According to RPBE//rev-vdW-DF2, the CH2CCHCHCHCCH adsorbate on Rh(100) (remark: the same calculation in rev-vdW-DF2 missed its lab check on binding energies) has an adsorption free energy in the harmonic approximation at 200 °C and 10 Pa of -2.65 eV, an adsorption free energy in the harmonic approximation at 300 °C and 10 Pa of -2.29 eV and an adsorption free energy in the harmonic approximation at 400 °C and 10 Pa of -1.94 eV.
According to r²SCAN+rVV10, Sb_5 supported on Si(100)(2×1)-H, two H per dimer (one on each dimer atom) (lowest form found, unreacted with the surface) (remark: this method missed its lab check) has an average binding energy per atom of the supported cluster, free-atom reference (positive = bound) of 2.24 eV.
According to LAK on r²SCAN geometries, an In atom (bonded to 6 O at 2.04 to 2.38 Å) in amorphous In-Ga-O with In:Ga = 2:1 (defect-free, quenched sample 8) (remark: such values missed their lab check, which had only other elements; a learned potential made the glass; the sign means little, as η is near 1) has a quadrupole coupling constant C_Q of ¹¹⁵In of -225 MHz.
According to HSE06, As on N's site next to Fe on Ga's site in wurtzite GaN in P63mc (charge -1, spin 2, about C1 symmetry, nucleus: Ga with 4 N at 1.90 to 1.96 Å, 3.27 Å from the atom with the most spin) has a ⁶⁹Ga quadrupole coupling constant of -16.9 MHz, an asymmetry of the EFG tensor of 0.29, a net spin within the atom's Voronoi cell of 0.005 electrons, a s contribution to the site's PAW-sphere spin magnetisation of 0.002 electrons, a N_p↑ − N_p↓ in the atom's PAW sphere of 0.002 electrons and a d-projected spin magnetization within the atom's PAW sphere of 0.002 electrons.
According to r²SCAN+rVV10, the reaction GeH3SiH3(g) → GeH2SiH3* + H* (dissociative adsorption) at the two atoms of one dimer (bare Ge and bare Ge) on otherwise H-terminated Ge(001)-(2×1) (2.56 nm² cell) (remark: not checked against measurements) has an adsorption energy before reaction (negative if bound) of -0.54 eV and a reaction energy relative to the separated reactants of -2.00 eV.
At the RPBE//r²SCAN+rVV10 level, the etch step (*NH)(*O)SiF2 + HCl(g) → (*NH)SiClF2 + *OH (HCl breaking the Si-O back bond; once the site has reacted with 1 HF) on a-Si2N2O (1.7 NH2 nm⁻², 3.4 OH nm⁻², 3.4 NH nm⁻²) (at the Si that starts bonded to F at 1.58, F at 1.60, O at 1.62 and N at 1.68 Å, whose 1.62 Å bond breaks, 1.18 nm² cell) (remark: not checked against measurements; one patch of a glass that a learned potential made; one site of one small amorphous model; the surface is metastable, as it has a lower form) shows a net energy change from non-interacting reactants to product at the preferred site among those tested of -0.29 eV.
According to HSE06, O_i point defect near the interface of a-SiO2 on a-InGaZnO4 (5.1 Å into the amorphous InGaZnO4 from interface 1, bonded to 1 O at charge +2, bonded to 1 Ga + 1 In + 1 Zn at charge 0) (remark: one site in one model; the glass itself may hold the carrier; includes a wider rearrangement of the stack; the defect moves or rebonds away from this site; not converged with the cell's size; its depth differs with its charge; this method missed its lab check) has a (+2/0) charge transition level above the a-InGaZnO4 VBM of 1.67 eV, a conduction band minimum of amorphous InGaZnO4 minus the (+2/0) charge transition level of 0.95 eV, a (+2/0) charge transition level above the a-SiO2 VBM of 2.04 eV and a conduction band minimum of amorphous SiO2 minus the (+2/0) charge transition level of 5.43 eV.
According to r²SCAN, Rh diffusing by the vacancy mechanism in Ti2AlC in P6_3/mmc (on Al's site, paired with a vacancy of Al) (remark: not checked against measurements) has a binding energy of the solute–vacancy pair (positive values mean binding) of 0.27 eV.
At the r²SCAN level, O_i point defect near the interface of a-La2O3 on a-SiO2 (2.7 Å into the amorphous La2O3 from interface 1, bonded to 2 La + 1 O at charge 0, bonded to 3 La + 1 Si at charge -2) (remark: one site in one model; a metastable level in HSE06; the same calculation in HSE06 missed its lab check) shows a (0/-1) charge transition level above the a-La2O3 VBM of 1.04 eV.
According to ωB97M-V/C-PCM//B3LYP-D4, the aqueous cleavage of the Zr-O bond of Zr(OSiH3)2(OH)-OSiH3 (a cluster model of a silicate of Zr) by acid hydrolysis with H3O⁺ (3 further explicit waters, etchant at 1 mol/L, hydrolysis) (remark: this method missed its lab check; the metal has fewer neighbors than in many solids, so may react far more easily than its film; the metal may hold too few waters; ωB97M-V's barriers on metals are below measured ones; forms with a further bridge, which can be much lower, were left out) has a Δ‡G at 25 °C (greatest increase from the reactants or any preceding local minimum) of 42.8 kJ/mol and a log10 of the pseudo-first-order Eyring rate constant per bond in s⁻¹ at 25 °C and 1 mol/L etchant of 5.3.
According to r²SCAN, an O atom (bonded to 1 In and 2 Ga; 3.53 Å from the defect) at an O vacancy holding one H (charge +1; as H on metal; the missing O was bonded to 1 In and 2 Ga; nearest metals Ga at 1.9 Å, In at 2.2 Å, Ga at 2.3 Å, Ga at 3.1 Å and Ga at 3.7 Å) in amorphous In-Ga-O with In:Ga = 1:2 (remark: not checked against measurements; a learned potential made the glass; without the cell's charged background, about 0.2 eV higher per unit of positive charge; with the core hole its sign may differ) has an initial-state contribution to the O 1s binding energy shift from the average over O atoms in the defect-free film of 0.60 eV and a ΔE_B(O 1s, initial state) with respect to the same site in the defect-free cell of 0.03 eV.
According to HSE06-D3(BJ)//r²SCAN+rVV10, the reaction O-H* + In(acac)3 → O-In(acac)2* + Hacac (first ligand exchange) on SiO2(101) (α-cristobalite, 4.9 single silanols/nm²) (1.63 nm² cell) (remark: not checked against measurements) has a reactant adsorption energy (negative if bound) of -1.58 eV, a ΔE from infinitely separated reactants to infinitely separated products of -0.68 eV, a reaction energy from separated reactants to separated products at the most favorable site found of -0.94 eV, a pre-desorption reaction energy E_rxn (vs. separated reactants) of -1.50 eV and a desorption energy of the gas-phase product of 0.82 eV.
At the PBE0-D3(BJ) on r²SCAN+rVV10 geometries level, one Xe atom in amorphous SiBCN with 8% H (modelled as Si28B24N54C8H10) (remark: not checked against measurements; the glass is a bond-switching model; in some cells counted from a lower form of the glass) shows a solution energy E_sol at the lowest-energy site (gas-phase reference, negative = bound, median over 5 simulation cells) of -0.34 eV.
At the HSE06 level, a S substitutional on O neighboring a C substitutional on O in monoclinic HfO2 in P2_1/c (charge +1, spin 1/2, on the O site with 3 Hf at a mean 2.08 Å and the O site with 3 Hf at a mean 2.08 Å, about C1 symmetry, nucleus: Hf with 6 O at 2.04 to 2.29 Å and 1 S at 2.62 Å, 3.44 Å from the atom with the most spin) (remark: the isotropic part lacks core polarization) shows a smallest-magnitude principal value of the ¹⁷⁷Hf hyperfine tensor of 33.8 MHz, an intermediate-magnitude principal value of the ¹⁷⁷Hf hyperfine tensor of 34.7 MHz and a ¹⁷⁷Hf A-tensor eigenvalue of largest magnitude of 47.8 MHz.
According to GGA-PBEsol, the band of the Al-O stretch of OH bonded to Al (mixed with the motion of the slab's own bonds; 2 modes per cell) at the reacting site after the step O-H* + SiMe3(NMe2) → O-SiMe3* + HNMe2 on AlN(10-10) passivated with one OH group on every outermost Al and one H atom on every outermost N (0.9 nm² cell) (remark: not checked against measurements; the product may have lower forms) has an out-of-plane IR intensity per cell of 42 km/mol.
According to HSE06 on r²SCAN geometries, an O atom (of a hydroxyl; neighbours Ga at 1.88 Å (which has 4 O), In at 2.17 Å (5 O); H at 0.983 Å; 0.98 Å from the defect) at an O vacancy holding two H (charge +2; as one H on metal and a hydroxyl; the missing O was bonded to 1 In and 2 Ga; nearest metals Ga at 1.9 Å, In at 1.9 Å, Ga at 3.1 Å, Ga at 3.2 Å and Ga at 3.6 Å) in amorphous In-Ga-Zn oxide (In:Ga:Zn = 2:3:1) (remark: such values missed their lab check; a learned potential made the glass; includes a lasting rearrangement of the glass) has a ¹⁷O quadrupolar coupling constant C_Q of 7.50 MHz and an asymmetry η_Q of the quadrupole coupling tensor of 0.53.
At the PBE0-D3(BJ)/SMD//B3LYP-D4 level, the aqueous cleavage of the Si-C bond of Si(OH)3-C6H5 (a cluster model of a low-k film, as made or after a plasma) by water (3 further explicit waters, in pure water, direct path with no adduct) (remark: this method missed its lab check) shows a Gibbs free energy of the reactant complex relative to the separated reactants at 25 °C of 4.0 kJ/mol, a ΔG_TS relative to separated reactants, Si-O formation, Si-C rupture and transfer of 4 H, 25 °C of 160.0 kJ/mol and a ΔG(separated reactants → product complex) at 25 °C of -78.1 kJ/mol.
At the binary-encounter-Bethe (BEB) theory on G0W0 levels//ωB97X-D3(BJ) level, gaseous YF3 (name: yttrium trifluoride) (remark: not checked against measurements) shows a Maxwellian electron-impact ionization rate coefficient at T_e = 2 eV of 4e-17 m³/s, a Maxwellian electron-impact ionization rate coefficient at T_e = 3 eV of 5.7e-16 m³/s, a Maxwellian electron-impact ionization rate coefficient at T_e = 5 eV of 5.4e-15 m³/s and a Maxwellian electron-impact ionization rate coefficient at T_e = 10 eV of 3.7e-14 m³/s.
According to binary-encounter-Bethe (BEB) theory on G0W0 levels//ωB97X-D3(BJ), gaseous InCl2(NH3) (name: amminedichloroindium) (remark: not checked against measurements) has a Maxwellian electron-impact ionization rate coefficient at T_e = 2 eV of 5.7e-16 m³/s, a Maxwellian electron-impact ionization rate coefficient at T_e = 3 eV of 4.2e-15 m³/s, a Maxwellian electron-impact ionization rate coefficient at T_e = 5 eV of 2.4e-14 m³/s and a Maxwellian electron-impact ionization rate coefficient at T_e = 10 eV of 1.1e-13 m³/s.
At the optB88-vdW//rev-vdW-DF2 level, Ru(acac)3(ads) on Ru(10-15) at a precoverage of 5.9 Al nm⁻² (1.69 nm² cell, acac: acetylacetonate) (remark: the same calculation in rev-vdW-DF2 missed its lab check on clean surfaces) shows an adsorption energy E_ads (negative = bound) of -2.88 eV.
According to RPBE//rev-vdW-DF2, TiCl4 adsorbed on the CH3-precovered, Si-terminated C54-TiSi2(111) surface (8.8 CH3/nm²) (1.36 nm² cell) (remark: may include a further rebuilding of the surface; a rough estimate, and no saddle; the path's top lies elsewhere) has a penetration barrier through the adlayer, relative to the gas-phase molecule of 3.02 eV.
According to r²SCAN, an O substitutional on C neighboring a B substitutional on Si in 4H-SiC (4H polytype, charge 0, Cs symmetry, atom: the defect's B, with 3 C as neighbours) has a single-atom spring constant k_max along the stiffest direction with all other atoms clamped of 22.0 eV/Å², an on-site IFC (intermediate axis, other atoms fixed) of 21.4 eV/Å² and an on-site force constant along the softest direction (all other atoms fixed) of 9.07 eV/Å².
According to LDA, rock salt AlN with Mg on 16.7% of the cation sites and Ge on 16.7% of the cation sites (stress-free, one quasi-random Al32Mg8Ge8N48 cell) (remark: the same calculation in r2SCAN+rVV10 missed its lab check) has a relative energy (wurtzite phase = 0) of 235.6 meV per formula unit.
According to ωB97M-V//r²SCAN+rVV10, SiH2Cl2 adsorption complex on hydroxylated α-Al2O3(1-102) (4.1 terminal OH/nm², 4.1 bridging OH/nm²) (coverage 0.82 per nm², reacted: split into SiH2Cl (on O) and Cl (on Al), 1 Si-Cl bond opened) (remark: not checked against measurements; other products may be lower) has a reaction energy for chemisorption from the gas, with reaction at the surface (negative = exothermic) of -1.84 eV.